Computed values

| compound | symmetry | case | theory | remark | result |
|---|---|---|---|---|---|
| alpha-Si₃N₄ | - | substitutional Er on the Si site (ErSi), on the 6c site with 4 N neighbours at a mean 1.74 Å | HSE06 | the host's gap may be too narrow; not checked against measurements; 4f levels left out | (1+/1-) transition level above the valence band 1.57 eV; (1+/1-) transition level below the conduction band 4.56 eV |
| 4H-SiC | P6₃mc | substitutional Gd on the C site (GdC), on the 2a site with 4 Si neighbours at a mean 1.89 Å | r2SCAN with HSE06 band edges | a charge may not be stable; an unsure finite-size correction; the host's gap may be too narrow; this method missed its lab check; 4f levels left out | (5+/4+) transition level above the valence band 0.05 eV; (5+/4+) transition level below the conduction band 3.09 eV |
| ferroelectric orthorhombic HfO₂ | - | substitutional As on the Hf site (AsHf) | G₀W₀@r2SCAN + r2SCAN relaxation energies | the host's gap may be too narrow; not converged with the cell's size; not checked against measurements | (1+/1-) transition level above the valence band 2.54 eV |
| sinoite (Si₂ON₂) | - | substitutional Ge on the Si site (GeSi) | DD-RSH-CAM | a charge may not be stable; the carriers may be the host's own; the host's gap may be too wide | (2-/4-) transition level above the valence band 7.99 eV; (2-/4-) transition level below the conduction band 0.12 eV |
| Ti_Mo in free-standing monolayer 2H-MoS₂ | - | - | r2SCAN+rVV10 | such values missed their lab check | (1+/0) donor level above the valence band -0.20 eV; (1+/0) donor level below the conduction band 1.96 eV; ε(+1/0) − E_vac -6.36 eV; (0/1-) acceptor level above the valence band 0.71 eV; (0/1-) acceptor level below the conduction band 1.06 eV; ε(0/-1) − E_vac -5.45 eV |
| wurtzite GaN | P6₃mc | substitutional Ru on the Ga site (RuGa) | r2SCAN with HSE06 band edges | less sure for a partly filled d or f shell; a charge may not be stable; an unsure finite-size correction; the host's gap may be too narrow | (3+/2+) triple donor level above the valence band 0.15 eV; (3+/2+) triple donor level below the conduction band 3.06 eV |
| indium gallium zinc oxide (InGaZnO₄) | P2/m | substitutional S on the O site (SO), with its cations ordered, on the O site with 2 Ga + 2 Zn neighbours at a mean 2.03 Å, net spin 0 μB at charge +2 and 1 μB at charge +1, in a metastable form at charge +2 | DD-r2SCAN | one charge is never the lowest (negative U) | (2+/1+) double donor level above the valence band 1.43 eV; (2+/1+) double donor level below the conduction band 2.65 eV |
| H_Se in free-standing monolayer 2H-WSe₂ | - | - | rev-vdW-DF2 | such values missed their lab check | (1+/0) donor level above the valence band 0.37 eV; (1+/0) donor level below the conduction band 1.23 eV; ε(+1/0) − E_vac -4.94 eV; (0/1-) acceptor level above the valence band 1.23 eV; (0/1-) acceptor level below the conduction band 0.37 eV; ε(0/-1) − E_vac -4.09 eV |
| baddeleyite (ZrO₂) | - | substitutional Ca on the Zr site (CaZr), in its lowest form at each charge | HSE06 | a doubtful state; not checked against measurements | (0/2-) transition level above the valence band 1.28 eV; pressure coefficient of ε(0/-2) − EV 9 meV/GPa; pressure coefficient of the energy separation from the (0/-2) level up to the CBM -13 meV/GPa |
| CO_N defect in free-standing single-layer h-BN | - | - | dielectric-dependent range-separated hybrid r2SCAN | such values missed their lab check | (1+/0) donor level above the valence band 1.24 eV; ε(+1/0) − E_vac -6.61 eV; (0/1-) acceptor level above the valence band 4.53 eV; ε(0/-1) − E_vac -3.32 eV |
| α-quartz SiO₂ | - | substitutional Re on the Si site (ReSi) | DD-RSH-CAM | spin-orbit coupling matters here, and is left out; less sure for a partly filled d or f shell; the carriers may be the host's own; a charge may not be stable; the host's gap may be too wide | (3+/2+) triple donor level above the valence band 1.15 eV; (3+/2+) triple donor level below the conduction band 9.77 eV |
| (Ru_WV_S) pair in suspended monolayer 2H-WS₂ | - | - | rev-vdW-DF2 | such values missed their lab check | (1+/0) donor level above the valence band 0.10 eV; (1+/0) donor level below the conduction band 1.76 eV; ε(+1/0) − E_vac -5.83 eV; (0/1-) acceptor level above the valence band 1.71 eV; (0/1-) acceptor level below the conduction band 0.15 eV; ε(0/-1) − E_vac -4.22 eV |
| calcium fluoride (CaF₂) | Fm-3m | substitutional Sc on the Ca site (ScCa) | r2SCAN with HSE06 band edges | less sure for a partly filled d or f shell; a charge may not be stable; the host's gap may be too narrow; this method missed its lab check | (0/2-) transition level above the valence band 9.20 eV; (0/2-) transition level below the conduction band 0.25 eV |
| (CN)_Te in free-standing monolayer 2H-MoTe₂ | - | - | r2SCAN+rVV10+SOC | such values missed their lab check | (1-/2-) double acceptor level above the valence band 1.58 eV; (1-/2-) double acceptor level below the conduction band -0.54 eV; ε(-1/-2) − E_vac -3.37 eV |
| alpha-AlF3 | R-3c | S on F's site | DD-RSH-CAM | an unsure finite-size correction; the carriers may be the host's own; a charge may not be stable; the host's gap may be too wide; this method missed its lab check | (5+/4+) transition level above the valence band 4.41 eV; (5+/4+) transition level below the conduction band 11.10 eV |
| w-AlN | - | interstitial Ru (Ruᵢ) | DD-RSH-CAM | a lower state may be missing; less sure for a partly filled d or f shell; this method missed its lab check | (3+/2+) triple donor level above the valence band 0.94 eV; (3+/2+) triple donor level below the conduction band 5.46 eV; (2+/1+) double donor level above the valence band 3.89 eV; (2+/1+) double donor level below the conduction band 2.51 eV; (1+/0) donor level above the valence band 4.32 eV; (1+/0) donor level below the conduction band 2.07 eV |
| rutile GeO₂ | - | interstitial As (Asᵢ) | HSE06 + a hydrogenic model with r2SCAN's band mass | a lower state may be missing; the host's gap may be too narrow; this method missed its lab check | (1+/0) donor level above the valence band 3.78 eV; (1+/0) donor level below the conduction band 0.02 eV |
| YAl3N4 | Cm | As on N's site, an ordered alloy, on the 2a site with 4 Al neighbours at a mean 2.02 Å | G₀W₀@r2SCAN + r2SCAN relaxation energies | a lower state may be missing; an unsure finite-size correction; a charge may not be stable; the host's gap may be too narrow; not converged with the cell's size; not checked against measurements | (3+/2+) triple donor level above the valence band 0.39 eV |
| anatase TiO₂ | I4₁/amd | interstitial Cr (Crᵢ) | HSE06 | a lower state may be missing; less sure for a partly filled d or f shell; a charge may not be stable; an unsure finite-size correction; the host's gap is unsure; this method missed its lab check | (6+/5+) transition level above the valence band 0.01 eV; (6+/5+) transition level below the conduction band 3.67 eV |
| O-site N in amorphous In-Ga mixed oxide ([In]:[Ga] = 2:1) | - | at an O site originally bonded to In at 2.14 Å, In at 2.16 Å, In at 2.20 Å, In at 2.38 Å | r²SCAN | a learned potential made the glass; not checked against measurements, and a related check on crystals missed; one site in one model | (1+/1-) transition level above the valence band 0.93 eV |